DFT results

Calculations on an In atom (neighbours O at 2.05, 2.08, 2.10 and 2.24 Å; nearest metal Ga at 2.94 Å; 2.4 Å from the defect) at an O vacancy (charge +1; the missing O was bonded to 2 In and 1 Ga; nearest metals In at 1.1 Å, In at 2.4 Å, Ga at 2.9 Å, Ga at 3.3 Å and Zn at 3.7 Å) in amorphous InGaZnO4 quenched at 270 K/ps with r2SCAN meta-GGA (remark: not checked against measurements; a learned potential made the glass; the structure isn't a minimum in HSE06; this method's Ga and In couplings were 30 to 70% too small in two measured radicals; the isotropic part lacks core polarization; this form is never the stable one in HSE06) yield an a_iso(¹¹⁵In) of 1122 MHz, a ¹¹⁵In hyperfine coupling tensor principal component (smallest in magnitude) of 1070 MHz, a principal hyperfine parameter Aii of ¹¹⁵In (second largest in magnitude) of 1072 MHz and a largest-magnitude eigenvalue of the In-115 hyperfine matrix of 1226 MHz.